Simulation summary

r2SCAN+D3(BJ) run on C₁₀H₈N₂ (space group P2₁/c, monoclinic), at 1.5 GPa finished: calculated band-gap energy = 3.17 eV
rev-vdW-DF2 run on Sb₂Se₂S (space group R3m, rhombohedral) (remark: doubtful: the gap is so narrow that the bands may be inverted) finished: me* = 0.42 m0
HSE06 hybrid DFT run on Pt10AlGaAs2 (space group I4/mmm), on the lattice of Ni10AlGaAs2 finished: calculated band-gap energy = 0.00 eV
HSE06 hybrid DFT run on KNbO₃ (space group P4mm, tetragonal), +1.8% shear strain between [110] and [001] (remark: doubtful) finished: orientationally averaged effective hole mass (harmonic average) = 1.422 m0
DFT (PBEsol) run on MnAlBSnO₆ (space group R3, rhombohedral), on the lattice of HgAlBSnO6 (remark: doubtful: a control may not isolate what it is meant to, or may not be quite as described) finished: orientationally averaged effective hole mass (harmonic average) = 4.039 m0
DFT (PBEsol) run on SrCo4P3 (space group P4/mmm) finished: density of states within about 0.2 eV of the Fermi energy = 0.452 states/eV per atom
vdW-DF3-opt2 run on VZnGa₂ (space group I-4m2, tetragonal) finished: ΔEf = -0.11 eV/atom
r2SCAN meta-GGA run on SrCa₃Mg₄ (space group P4/mmm, tetragonal) finished: bulk modulus = 25 GPa
MACE-MPA-0 (machine-learned potential) run on Zn₂Ge₂Sb₃P (space group C2, monoclinic) finished: ΔEf = -0.04 eV/atom
r2SCAN meta-GGA run on Zr₄VN₅ (space group R-3m, rhombohedral) finished: density of states within about 0.2 eV of the Fermi energy = 0.449 states/eV per atom
r2SCAN meta-GGA run on K2Sb2SSe3 (space group P1) finished: orientationally averaged effective hole mass (harmonic average) = 1.042 m0
DFT (PBEsol) run on Sc₂CoNiO₆ (space group P2₁/c, monoclinic) finished: cell volume per atom = 9.3 Å³/atom